Simulation summary

(11-20)-oriented ordered Mg0.5Cd0.5S surface (#156), 8.2 Å thick film | DFT (PBE) | mean NN distance 2.436 Å | film thickness measured between the outermost atomic centers 6.637 Å | minimum distance between any two atoms 2.385 Å
(11-20)-oriented HfSiC2 surface (#156), 10.0 Å thick film | DFT-LDA | mean NN distance 1.899 Å | film thickness measured between the outermost atomic centers 8.699 Å | minimum distance between any two atoms 1.777 Å